First-principles data

Q: What does revPBE give for NiAs-type nickel monotelluride [P63/mmc, #194]?
A: The average DOS within approximately ±0.2 eV of the Fermi level is 0.613 states/eV per atom.

Task: estimate the GGA-PBE result for Ta substituting for Zr (site 3 of 3) in Hf2N6NbZr3 [P3m1, #156] (16.7% Ta doping).
Answer: average DOS within approximately ±0.4 eV of the Fermi level 0.282 states/eV per atom

Task: estimate the HSE06@PBE result for PtSe4Sn [Imma, #74].
Answer: calculated lowest direct bandgap 0.942 eV

Q: What does r2SCAN+D3(BJ)-ATM give for a sheet of Bi2Sb2Se3Te3 [Cm] (3 layers)?
A: The cleavage energy is 0.26 J/m^2.

Q: What does HSE06@PBE give for orthorhombic zinc germanium dinitride(100) surface (13.8 Å slab)?
A: The EA is 4.28 eV.

Q: What does PET-OMat-S (machine-learned potential) give for CoNi4 [C2/m, #12] (remark: without LO-TO splitting)?
A: The top zone-centre optical mode is 279 cm^-1.

Q: What does r2SCAN meta-GGA give for wolframite-type scandium orthotantalate (remark: doubtful: it includes the strain energy of another functional's geometry)?
A: The heat of formation is -3.51 eV per atom.

Task: estimate the PBE+D3(BJ) result for a nanosheet of S3SeSnV [Cm, #8] (layer count 2).
Answer: cleavage energy 0.41 J/m^2